| Formula | Symmetry | System | Method | Result |
|---|---|---|---|---|
| SrLaCu2As2 | P-3m1 | Ta substituting for Sr, 1 in 4 | DFT-HSE06 | density of states within about 0.4 eV of the Fermi energy 0.406 states/eV per atom |
| Na2TiO3 | - | thin (001)-oriented layer, about 8 Å thick, with Ag for the outermost Na | MGGAC | CBM depth below vacuum 3.42 eV |
| SbAsP6 | R3, no. 146 | - | RPA@r2SCAN | energy of mixing ΔE_mix (reference states: AsP3 and SbP3, both in space group R3) 11.19 meV per atom |
| LaYOs4 | F-43m | - | DFT-r2SCAN | lattice parameter a 7.643 Å |
| Cd3Zn2Se2Te3 | Imm2, no. 44 | - | DFT-PBEsol | vt (polycrystal) 1.740 km/s; Debye temperature derived from elastic moduli 189.2 K |
| InB4P5 | Imm2, no. 44 | point defect Al_In, 1 in 5 | PET-OMAD-S (machine-learned potential) | energy of substitution -1.29 eV |
| Pd2Al | Pnma, no. 62 | (001) slab, 7.8 Å film | DFT-r2SCAN | ⟨dNN⟩ 2.500 Å; film thickness (nucleus to nucleus) 6.448 Å; minimum atomic pair distance r_min 2.442 Å |
| K3BiO4 | P-1 | (100) surface, 12.1 Å film | DFT (LDA) | ionization energy 4.49 eV |
| Sr2Ru3O8 | C2/m, no. 12 | (110) slab, 10.8 Å film | AM05 | computed band gap Eg 0.00 eV |
| Ti2In5 | P4/mbm, no. 127 | (100) slab, 9.9 Å film | DFT-r2SCAN | work function Φ 3.88 eV |
| Ir4ZnSn7 | Amm2, no. 38 | middle pair | vdW-DF3-opt1 | density of states within about 0.4 eV of the Fermi energy 0.517 states/eV per atom |
| Y5Ag | P4/mmm, no. 123 | - | DFT-HSE06 | computed band gap Eg 0.00 eV |
| Ca2Cu4ZnGe3 | P-4m2 | neutral Ge-on-Ca antisite, 30-atom cell | DFT-HSE06 | density of states within about 0.4 eV of the Fermi energy 0.321 states/eV per atom |
| IrRhZnSn | - | (110) film, about 9 Å thick, with Co for the outermost Ir | DFT-r2SCAN | net magnetic moment μ 0.16 Bohr magnetons per atom |
| Fr2TaCl6 | Fm-3m, no. 225 | (111) slab, 18.0 Å film | r2SCAN+SOC | density of states within about 0.2 eV of the Fermi energy 1.090 states/eV per atom |
| Rb2MgZn2Se4 | C2/m | - | DFT-r2SCAN | volume 26.5 Å^3/atom |